First-principles data

Crystal  Space group  System  Method  Result
CoIn2(100) surface  Fddd  5.2 Å thick layer  DFT-HSE06  DOS near EF (about ±0.2 eV) 0.364 states/eV per atom; spin polarization near the Fermi level 12.66 %; largest atomic spin magnetic moment 1.888 Bohr magnetons
Ti2Te3(100) surface  C2/m  18.0 Å thick layer  rMS-RPBEl  DOS near EF (about ±0.2 eV) 0.682 states/eV per atom
L12 UIr3(111) surface  -  9.2 Å thick layer  LDA+SOC  DOS near EF (about ±0.2 eV) 1.306 states/eV per atom
TaWMo  Fmm2  (100) surface, 6.4 Å film  rev-vdW-DF2  DOS near EF (about ±0.2 eV) 1.377 states/eV per atom
Co2ZnSi  -  slab cut parallel to the (110) plane, ≈11-Å-thick layer with the outermost Co substituted by Ir, indices in the ordered crystal's lattice basis  r2SCAN-L  DOS near EF (about ±0.2 eV) 0.537 states/eV per atom
Ir8In  I4/mmm  -  DFT-HSE06  DOS near EF (about ±0.2 eV) 0.835 states/eV per atom
SrRhZnIn(11-20) surface  R3m  8.8 Å thick layer  DFT-PBEsol  DOS near EF (about ±0.2 eV) 0.689 states/eV per atom
Zr5In3(110) surface  Fmmm  12.7 Å thick layer  r2SCAN+rVV10  DOS near EF (about ±0.2 eV) 1.103 states/eV per atom